| Crystal | System | Theory | Remark | Shortest bond from adsorbate Br to surface Ta [Å] |
|---|---|---|---|---|
| HBr on the bare Ta-terminated θ-TaN(0001) surface | coverage 1.12 × 10¹⁴ cm⁻², molecular state | RPBE | the surface is metastable, as it has a lower form; at best metastable, as a reacted form is lower in r2SCAN+rVV10 | 2.82 |